Computed values

Calculations on YScSb (P4/nmm) with r²SCAN yield a D(E) averaged from about 0.4 eV below to about 0.4 eV above E$_F$ of 0.770 states/eV per atom.

With PBEsol, we obtain for the Ti-Re-Ni compound Ti$_3$ReNi$_2$ (P4/mmm) a D(E) averaged from about 0.4 eV below to about 0.4 eV above E$_F$ of 0.994 states/eV per atom and a maximum phonon frequency at Γ (simulation cell) of 307.2 cm⁻¹.

Calculations on ordered PbGe$_{1.5}$Si$_{1.5}$ (Amm2) with PBEsol yield a D(E) averaged from about 0.4 eV below to about 0.4 eV above E$_F$ of 0.103 states/eV per atom, a Hill-averaged shear modulus G$_H$ of 34.23 GPa, a Young's modulus E in the Hill approximation of 85.80 GPa, a maximum phonon frequency at Γ (simulation cell) of 344.6 cm⁻¹, a Hill-averaged Poisson ratio of 0.253 and an aggregate compressional wave velocity V$_P$ of 4.218 km s⁻¹.

Calculations on GaInNAs (Pmn2$_1$) with PBEsol yield a D(E) averaged from about 0.4 eV below to about 0.4 eV above E$_F$ of 0.032 states/eV per atom, a Hill-averaged shear modulus G$_H$ of 45.92 GPa, a Young's modulus E in the Hill approximation of 118.5 GPa, a maximum phonon frequency at Γ (simulation cell) of 564.3 cm⁻¹, a Hill-averaged Poisson ratio of 0.290 and a Vickers hardness predicted by an empirical model of 6.934 GPa.